Calculated properties

PET-OMAD-S (machine-learned potential) gives InZnZr2 in No. 65 a Hill-averaged shear modulus GH of 49.76 GPa, a Hill-averaged Young's modulus of 128.7 GPa, a Poisson's ratio (Hill) of 0.293, a polycrystalline longitudinal sound velocity of 4.703 km/s, a speed of sound (shear waves, polycrystal) of 2.546 km/s and a ΘD (elastic) of 313.7 K.
BEEF-vdW gives BaZrV2O8 in P-3m1 a formation enthalpy of -2.9 eV/atom.
HSE06 gives A15 V3Ir in Pm-3n (+3% uniaxial strain along [001], other dimensions held) (remark: without LO-TO splitting) a highest phonon wavenumber at q = 0 (without LO–TO splitting) of 312 1/cm.
In experiments on V3N (hexagonal), the density is 5.98 g/cm³. r²SCAN gives V3N in No. 182 a crystallographic density Dx of 6.099 g/cm³, a nearest-neighbor distance averaged over all atoms of 1.958 Å, a lattice parameter a of 4.801 Å, a c of 4.551 Å and a ⟨dNN⟩ (V site, 2-fold coordination) of 1.958 Å.
HISS gives Au2Pd3Ca in No. 191 an average DOS within approximately ±0.2 eV of the Fermi level of 0.274 states/eV per atom.
PBEsol gives FeVF6 in No. 148 (+2% biaxial (0001) strain at constant perpendicular cell length) a nearest-neighbor distance averaged over all atoms of 1.886 Å, a shortest F–X distance (X in the first shell) of 1.873 Å and a maximum distance from F to its first-shell neighbors of 1.977 Å.
HSE06 predicts that Zn2Si2PAs3 in C2 has a computed band-gap energy of 1.8 eV.
HSE06+D3(BJ) predicts that MoSnS3Te in No. 156 has a V/N of 21 A^3/atom.